Q: What does DFT-r2SCAN give for an isolated S impurity in ZrNi2Zn20 in Fd-3m (remark: it replaces Zn; with a chemical potential of -0.14 eV for the replaced atom)?
A: The heat of solution ΔH_sol from the pure element is 0.21 eV.

Q: What does DD-RSH-CAM give for Ru at an interstitial site in WO3 in P21/c?
A: The (4+/3+) charge transition level above the VBM is 2.41 eV and the (4+/3+) charge transition level below the CBM is 1.56 eV.

Q: What does r2SCAN with HSE06 band edges give for S on the As site in ZnGa4As4S in R3m (3a site, fractional coordinates 0, 0, 0.95, growth limit where the defect forms most readily)?
A: The formation energy with the Fermi level at midgap is 0.27 eV.

Q: What does r2SCAN with HSE06 band edges give for Cl incorporated on the O sublattice in InSbO4 in P21/c (4e (0.17, 0.17, 0.37), under optimal growth conditions for forming this defect)?
A: The formation energy with the Fermi level at midgap is 1.09 eV.

Task: estimate the r2SCAN+rVV10 with HSE06 band edges result for interstitial Mg in Ca5MgTe6 in C2/m (remark: further charges may be stable).
Answer: (2+/+) charge transition level above the VBM 1.37 eV, (2+/+) charge transition level below the CBM 1.01 eV, (+/0) charge transition level above the VBM 2.30 eV and donor ionization energy (+/0) 0.07 eV

Q: What does DFT-r2SCAN give for the (101) surface of PbAlO(BO3) in Pnma (ending in O over B, Pb, 2 O, Pb and O)?
A: The outward relaxation of surface O atoms relative to the slab center is -0.93 Å.

Task: estimate the DFT-HSE06 result for CuS2Br in P21/c.
Answer: calculated monolayer bandgap Eg 1.90 eV

Q: What does DFT-r2SCAN give for a (1 0 -2) slab of G-La2Si2O7 in P21/c (terminated by La over 2 O, from the bulk band edges)?
A: The E_vac − E_VBM is 5.16 eV.